Simulation summary

| Crystal | Symmetry | Case | Method | Remark | Result |
|---|---|---|---|---|---|
| AgRh₂Sn₂ | P4/mbm, No. 127 | - | r2SCAN+D3(BJ)-ATM | - | N(E) within ~0.2 eV of EF 0.342 states/eV per atom |
| Ag2Cu7 | I4/mmm | - | r2SCAN meta-GGA | - | N(E) within ~0.2 eV of EF 0.288 states/eV per atom |
| SrRhAuGa2 | P4/nmm | (110) surface, 6.5 Å film | DFT (PBEsol) | - | N(E) within ~0.2 eV of EF 0.535 states/eV per atom |
| AgBiIn | Immm, No. 71 | (100) surface, film thickness 4.2 Å | HSE06 hybrid DFT | - | N(E) within ~0.2 eV of EF 0.394 states/eV per atom |
| ordered Hf₀.₅Ti₀.₅Ge₂ | Amm2, No. 38 | (010) surface, film thickness 5.6 Å | vdW-DF2 | - | N(E) within ~0.2 eV of EF 0.746 states/eV per atom |
| ordered Ta₀.₅Nb₀.₅W₂ | P3̄m1, No. 164 | - | DFT (PBEsol) | - | N(E) within ~0.2 eV of EF 0.426 states/eV per atom |
| GaIr₂SiY | P4/nmm, No. 129 | (100) surface, film thickness 8.1 Å | HSE06 hybrid DFT | - | N(E) within ~0.2 eV of EF 0.485 states/eV per atom |
| Fe₂VW | - | (110)-cut slab, thickness of about 8 Å, with substitution of the outermost Fe by Ru | DFT (PBEsol) | - | N(E) within ~0.2 eV of EF 0.803 states/eV per atom |
| Ni₃PtSc₄ | R3̄m, No. 166 | (112̄0) surface, film thickness 8.9 Å | r2SCAN+rVV10 | doubtful | N(E) within ~0.2 eV of EF 0.530 states/eV per atom |
| S₃Zr₂ | R3̄, No. 148 | - | r2SCAN+SOC | - | N(E) within ~0.2 eV of EF 0.410 states/eV per atom |
| Ag₂Pd₇ | P3̄1m, No. 162 | - | r2SCAN meta-GGA | - | N(E) within ~0.2 eV of EF 1.270 states/eV per atom |
| Y2CoMnO6 | P21/c | (010) surface, 11.1 Å film | r2SCAN meta-GGA | doubtful: the run may have ended in a false, metastable or unconverged electronic or spin state | N(E) within ~0.2 eV of EF 0.525 states/eV per atom; spin polarisation of the electronic states near the Fermi level -86.88 % |
| AlAuNiZr | P3̄m1, No. 164 | (101̄0) surface, film thickness 7.4 Å | N12 | - | N(E) within ~0.2 eV of EF 0.756 states/eV per atom |
| HfN₅Sc₄ | Immm, No. 71 | (010) surface, film thickness 8.9 Å | r2SCAN meta-GGA | - | N(E) within ~0.2 eV of EF 0.143 states/eV per atom |
| Ni₈Pt | I4/mmm, No. 139 | (100) surface, film thickness 3.7 Å | PBEsol+SOC | - | N(E) within ~0.2 eV of EF 1.817 states/eV per atom; maximum atom-resolved spin moment 0.773 μ_B; largest magnitude of the atomic orbital moment μL 0.098 μ_B |
| ordered Ba₀.₇₅Sr₀.₂₅ | C2/m, No. 12 | - | HSE06 hybrid DFT | - | N(E) within ~0.2 eV of EF 1.118 states/eV per atom |